Q: What does scalar-relativistic r2SCAN give for a neutral Fe atom interacting with a neutral Ga atom in vacuum (lowest state identified, spin-unrestricted SCF)?
A: The number of spin-up minus spin-down electrons with the atoms 0.25 Å apart is 1, the number of spin-up minus spin-down electrons with the atoms 0.3 Å apart is 1, the number of spin-up minus spin-down electrons with the atoms 0.35 Å apart is 1, the number of spin-up minus spin-down electrons with the atoms 0.4 Å apart is 1, the number of spin-up minus spin-down electrons with the atoms 0.45 Å apart is 1 and the number of spin-up minus spin-down electrons with the atoms 0.5 Å apart is 1.

Q: What does scalar-relativistic MP2 give for a neutral Ti atom interacting with a neutral Sn atom in vacuum (lowest state identified, spin-unrestricted SCF) (remark: unlike r2SCAN's)?
A: The number of spin-up minus spin-down electrons with the atoms 0.5 Å apart is 4, the number of spin-up minus spin-down electrons with the atoms 1.4 Å apart is 0.00, the number of spin-up minus spin-down electrons with the atoms 1.5 Å apart is 0.00, the number of spin-up minus spin-down electrons with the atoms 2 Å apart is 0.00 and the number of spin-up minus spin-down electrons with the atoms 2.4 Å apart is 0.00.

Q: What does scalar-relativistic r2SCAN give for an isolated pair of neutral Ru and Pb atoms (lowest electronic state found, spin-unrestricted) (remark: spin-contaminated, so the true ground state's may differ)?
A: The number of spin-up minus spin-down electrons with the atoms 0.5 Å apart is 0.00, the number of spin-up minus spin-down electrons with the atoms 1.6 Å apart is 0.00 and the number of spin-up minus spin-down electrons with the atoms 2.4 Å apart is 2.

Q: What does scalar-relativistic MP2 give for a neutral P atom interacting with a neutral Co atom in vacuum (lowest state identified, spin-unrestricted SCF) (remark: unlike r2SCAN's)?
A: The number of spin-up minus spin-down electrons with the atoms 1.2 Å apart is 0.00 and the number of spin-up minus spin-down electrons with the atoms 1.6 Å apart is 0.00.

Q: What does scalar-relativistic LDA give for an isolated pair of neutral Kr and Ir atoms (lowest electronic state found, spin-unrestricted) (remark: unlike r2SCAN's)?
A: The number of spin-up minus spin-down electrons with the atoms 2.4 Å apart is 1.

Task: estimate the scalar-relativistic MP2 result for a neutral Li atom interacting with a neutral Ir atom in vacuum (lowest state identified, spin-unrestricted SCF) (remark: unlike r2SCAN's).
Answer: number of spin-up minus spin-down electrons with the atoms 1.3 Å apart 0.00

Task: estimate the scalar-relativistic r2SCAN result for a neutral Xe atom interacting with a neutral Ba atom in vacuum (lowest state identified, spin-unrestricted SCF).
Answer: number of spin-up minus spin-down electrons with the atoms 4 Å apart 0.00 and number of spin-up minus spin-down electrons with the atoms 4.4 Å apart 0.00

Task: estimate the scalar-relativistic PBE0 result for a neutral Pd atom interacting with a neutral Hf atom in vacuum (lowest state identified, spin-unrestricted SCF) (remark: unlike r2SCAN's).
Answer: number of spin-up minus spin-down electrons with the atoms 0.6 Å apart 2